At the DFT-r2SCAN level, K4SnO4 (No. 2) shows a bulk modulus of 38 GPa.

According to DFT-r2SCAN, LaTaO4 (No. 15) has a bulk modulus of 137 GPa.